1. C12H18ClNO2 [P21]: r²SCAN+rVV10 closest H–N contact distance 1.04 Å, closest C–H contact distance 1.08 Å, closest C–O contact distance 1.21 Å, nearest-neighbour C–C distance 1.39 Å, closest H–Cl contact distance 2.09 Å
2. Na3Nd2YS6 [C2/m]: r2SCAN meta-GGA closest Y–S contact distance 2.76 Å, closest Nd–S contact distance 2.84 Å, closest Na–S contact distance 2.92 Å
3. C17H13Cl2NO4 [P-1]: r²SCAN+rVV10 closest H–O contact distance 1.01 Å, closest C–H contact distance 1.08 Å, closest C–O contact distance 1.22 Å, closest C–N contact distance 1.34 Å, nearest-neighbour C–C distance 1.35 Å, closest C–Cl contact distance 1.73 Å
4. AgCdO2 [C2/m]: r2SCAN meta-GGA closest Ag–O contact distance 2.06 Å, closest Cd–O contact distance 2.33 Å
5. NbNiRhZn [F-43m]: r2SCAN meta-GGA closest Nb–Ni contact distance 2.63 Å, closest Nb–Rh contact distance 2.63 Å, closest Ni–Zn contact distance 2.63 Å
6. Y2Ti2Ge2C [I4/mmm]: r2SCAN meta-GGA closest Ti–C contact distance 2.09 Å, closest Y–C contact distance 2.50 Å, closest Ti–Ge contact distance 2.82 Å
7. C20H12FeN8Pd [P-1]: r²SCAN+rVV10 closest C–H contact distance 1.08 Å, closest C–N contact distance 1.16 Å, nearest-neighbour C–C distance 1.37 Å, closest Fe–N contact distance 1.89 Å, closest Pd–C contact distance 1.98 Å
8. BaTl2Sb [P4mm]: r²SCAN+rVV10 closest Tl–Sb contact distance 3.21 Å, closest Ba–Sb contact distance 3.52 Å
9. Ca3SnBr8 [R-3m]: r²SCAN+rVV10 closest Ca–Br contact distance 2.90 Å, closest Sn–Br contact distance 2.97 Å
10. La4Ga [P-421c]: r2SCAN meta-GGA closest La–Ga contact distance 3.16 Å
11. TlFeTc2O8 [P-1]: r²SCAN+U closest Tc–O contact distance 1.72 Å, closest Fe–O contact distance 2.03 Å, closest Tl–O contact distance 2.86 Å
12. Ba5GaRu2O11 [Pnma]: r2SCAN meta-GGA closest Ga–O contact distance 1.81 Å, closest Ru–O contact distance 1.87 Å, closest Ba–O contact distance 2.47 Å
13. Rb3K3SrI8 [R-3m]: r²SCAN+rVV10 closest Sr–I contact distance 3.30 Å, closest K–I contact distance 3.50 Å, closest Rb–I contact distance 3.63 Å
14. CaCu2S2 [Pnma]: r2SCAN meta-GGA closest Cu–S contact distance 2.31 Å, closest Ca–S contact distance 2.85 Å
15. Cs2MgU2Te6 [C2/m]: r²SCAN+rVV10 closest Mg–Te contact distance 3.02 Å, closest U–Te contact distance 3.05 Å, closest Cs–Te contact distance 3.80 Å
16. TaAuZn2 [P4mm]: r2SCAN meta-GGA nearest-neighbour Zn–Zn distance 2.63 Å, closest Au–Zn contact distance 2.74 Å, closest Ta–Zn contact distance 2.77 Å